Crystal	Symmetry	System	Functional	IP [eV]
Lu2CAt2	P-3m1	atomically thin sheet, 2L	rev-vdW-DF2	4.22